Calculated properties

Task: estimate the hybrid DFT (HSE06) result for the (11-20) face of ScZrSnC (#187) (t_film = 5.0 Å).
Answer: N(E) within ~0.2 eV of E_F 0.467 states/eV per atom

Q: What does BEEF-vdW give for the (100) face of PtNi2Cu5 (#139) (t_film = 9.0 Å) (remark: doubtful)?
A: The N(E) within ~0.2 eV of E_F is 0.974 states/eV per atom.

Task: estimate the AM05 result for the (100) surface of YNbN2 (Pnma) (8.4 Å film) (remark: doubtful: the gap is so narrow that the bands may be crossed or inverted).
Answer: calculated band gap 0.05 eV

Q: What does hybrid DFT (HSE06) give for Zr substituting for Cu (site 2 of 2) in Cu3SbS4 (Pmn21) (1 in 12) (remark: doubtful: a missing or small moment may come from starting with too little spin, or none)?
A: The N(E) within ~0.4 eV of E_F is 0.259 states/eV per atom.

Task: estimate the DFT-LDA result for selenium replacing sulfur (site 1 of 3) in a sheet of InAlS3 (1-in-24 replacement).
Answer: EA 4.98 eV

Q: What does DFT (PBEsol) give for sulfur replacing oxygen (site 2 of 2) in CrO2 (#62) (6.25% S-doped)?
A: The N(E) within ~0.4 eV of E_F is 0.393 states/eV per atom, the spin polarisation of the electronic states near the Fermi level is 98.67 %, the net μ_spin per cell is 16 μ_B and the maximum local spin moment is 2.149 μ_B.

Task: estimate the PET-MAD-S 1.6 (machine-learned potential) result for the (110) surface of MnP-type ZrTe (Pnma) (5.0 Å film).
Answer: γ_surf 0.97 J/m2

Q: What does DFT (PBEsol) give for the (10-10) face of Ni3Au2CuSn6 (#162) (t_film = 18.3 Å)?
A: The N(E) within ~0.2 eV of E_F is 0.529 states/eV per atom.

Task: estimate the MS1 result for the (10-10) surface of SrPd2In (P63/mmc) (4.0 Å film) (remark: doubtful).
Answer: N(E) within ~0.2 eV of E_F 0.520 states/eV per atom

Task: estimate the BEEF-vdW result for bismuth replacing selenium (site 3 of 4) in NbSn4S6Se4 (#156) (1-in-12 replacement) (remark: doubtful: it includes the strain energy of another functional's geometry).
Answer: substitutional energy 0.70 eV

Task: estimate the HISS result for the (11-20) face of InGa4NAs4 (#160) (t_film = 7.8 Å).
Answer: calculated band gap 1.87 eV

Q: What does DFT-LDA give for TiCu2Al (Fm-3m)?
A: The N(E) within ~0.2 eV of E_F is 0.425 states/eV per atom and the Fermi velocity averaged over the Fermi surface is 4.975 10⁵ m/s.

Q: What does DFT (r2SCAN) give for the (110) face of SrGeN2 (#122) (t_film = 4.0 Å)?
A: The γ_surf is 1.13 J/m2.

Q: What does DD-PBE0 give for Cd6STe5 (P3m1)?
A: The calculated max. energy gap near E_F is 1.171 eV and the calculated energy gap between occupied and unoccupied states is 1.171 eV.

Q: What does HISS give for the (11-20) face of Cd4Se3Te (#160) (t_film = 8.7 Å)?
A: The EA is 3.93 eV.

Task: estimate the r2SCAN+D3(BJ) result for the (11-20) face of InBSb2 (#156) (t_film = 6.1 Å).
Answer: valence band maximum below the vacuum level 4.04 eV

Q: What does r2SCAN+D3(BJ) give for rhodium replacing silicon in A15 Mo3Si (1-in-8 replacement)?
A: The substitutional energy is 1.41 eV.

Q: What does r2SCAN+D4 give for InAl5As6 (#5) (remark: doubtful)?
A: The electron effective mass is 0.32 m_0.

Task: estimate the DFT (r2SCAN) result for the (11-20) face of CaCu2S2 (#164) (t_film = 15.4 Å).
Answer: γ_surf 0.67 J/m2

Q: What does MGGAC give for the (10-10) face of MgAu2Ga (#194) (t_film = 11.4 Å)?
A: The calculated band gap is 0.00 eV.

Task: estimate the r2SCAN+SOC result for the (101) surface of Pt3Ga (I4/mcm) (6.7 Å film) (remark: doubtful: the cells may differ in a second way, such as a distortion that only some of them made, so their differences needn't come from the stated change).
Answer: work function φ 5.22 eV

Q: What does hybrid DFT (HSE06) give for NaLiTe (#129) (remark: doubtful)?
A: The electron effective mass is 0.44 m_0.

Q: What does PET-OMAD-S (machine-learned potential) give for the (001) face of Rb2MoO2S2 (#15) (t_film = 12.7 Å)?
A: The γ_surf is 0.12 J/m2.

Task: estimate the hybrid DFT (HSE06) result for Rb2ZnAsH (#11).
Answer: calculated max. energy gap near E_F 2.228 eV and calculated energy gap between occupied and unoccupied states 2.228 eV